Calculated properties

With PBEsol, we obtain for Ti2Ta5 (I4/mmm, tetragonal) (-3.6% biaxial strain in the (100) plane, other dimensions held) a density of states within about 0.2 eV of the Fermi energy of 1.519 states/eV per atom, a total energy per atom referenced to zero strain of 58.65 meV atom⁻¹ and an avg. in-plane stress (+ = tension) of -15.84 GPa.

With v2-sregTM, we obtain for Ba5YN6 (C2/m, monoclinic) a density of states within about 0.4 eV of the Fermi energy of 1.183 states/eV per atom.

With PBEsol, we obtain for Hg3Zn5S5Se3 (P3m1) (+0.5% biaxial strain in the (0001) plane) an average volume per atom of 22.8 Å³ per atom.

Calculations on Y2Ni6AlTl3 (C2/m, monoclinic) with r²SCAN yield a lattice parameter a of 10.19 Å, a b of 8.362 Å, a c-axis length of 5.635 Å, a mass density of 9.497 g cm⁻³, a nearest-neighbor distance averaged over all atoms of 2.541 Å and a lattice parameter β (conventional cell) of 121.6 degrees.

Calculations on Ru3CoCu6Al2 (Cm, monoclinic) (+4.5% uniaxial strain along [010]) with PBEsol yield a calculated electronic band gap of 0.00 eV.

With r2SCAN+rVV10, we obtain for Nb4WSe10 (R3m) (-3% biaxial strain in the (0001) plane) a density of states within about 0.4 eV of the Fermi energy of 0.568 states/eV per atom, a total energy per atom referenced to zero strain of 26.56 meV atom⁻¹ and an avg. in-plane stress (+ = tension) of -6.802 GPa.

With HSE06+D3, we obtain for Sb2Se2Te (R3m, rhombohedral) (+3.6% shear strain between [11-20] and [0001]) a calculated direct gap E_g,dir of 0.651 eV, a total energy per atom referenced to zero strain of 1.593 meV atom⁻¹ and a τ_shear of 0.544 GPa.

With r2SCAN+rVV10, we obtain for SrAlB2O6 (R-3) (at 6 GPa) a density of states within about 0.2 eV of the Fermi energy of 0.771 states/eV per atom.

With r²SCAN, we obtain for TaNb2Ni2Al7 (Cm, monoclinic) a lattice parameter a of 13.54 Å, a b of 5.394 Å, a c-axis length of 4.939 Å, a mass density of 6.213 g cm⁻³, a nearest-neighbor distance averaged over all atoms of 2.649 Å and a lattice parameter β (conventional cell) of 94.09 degrees.

With r2SCAN+D3(BJ), we obtain for TiNb2MoS8 (Imm2, orthorhombic) a mass density of 4.276 g cm⁻³, a nearest-neighbor distance averaged over all atoms of 2.436 Å, a lattice parameter a of 3.275 Å, a b of 24.24 Å, a c-axis length of 5.734 Å and a mean distance between the titanium site and the 6 closest atoms of 2.438 Å.

With PET-OMat-S (machine-learned potential), we obtain for CoNiZnO4 (Imma, orthorhombic) (remark: without LO-TO splitting) a highest Γ-point phonon frequency of 640 1/cm.

Calculations on tetragonal TlInTe2 (I4/mcm) (-2% biaxial strain in the (100) plane) with PBEsol yield a total energy per atom referenced to zero strain of 4.664 meV atom⁻¹ and an avg. in-plane stress (+ = tension) of -1.196 GPa.

Calculations on ordered Hg0.5Cd0.5Se0.5Te0.5 (P3m1, trigonal) (-1.2% uniaxial strain along [1-100]) with r²SCAN yield an average volume per atom of 32.3 Å³ per atom.

With mBJ, we obtain for MgZn4Se4Te (Imm2) (-1.2% biaxial strain in the (001) plane) a calculated direct gap E_g,dir of 2.451 eV.

Calculations on SrLaPt2P2 (P-3m1, trigonal) (-2% biaxial strain in the (0001) plane) with r²SCAN yield a calculated electronic band gap of 0.00 eV.

Calculations on ordered Cd0.2Hg0.6Zn0.2Te (R3m, rhombohedral) with MACE-MPA-0+D3(BJ) (machine-learned potential) yield a bulk modulus B_0 of 41 GPa.